* zinc-blende GaAs, gold-for-gallium substitution, charge 0, spin 1, about C3v symmetry, nucleus: As with 4 Ga at 2.45 Å, 6.26 Å from the atom with the most spin, mean of 3 alike: HSE06 (remark: the ground state is unsure; sensitive to the k-mesh; the isotropic part lacks core polarization; in a test radical the isotropic part was over 25% off the all-electron value) smallest-magnitude principal value of the ⁷⁵As hyperfine tensor 1.58 MHz, intermediate-magnitude principal value of the ⁷⁵As hyperfine tensor 1.87 MHz, ⁷⁵As A-tensor principal value A3 (ordered by increasing magnitude) 14.7 MHz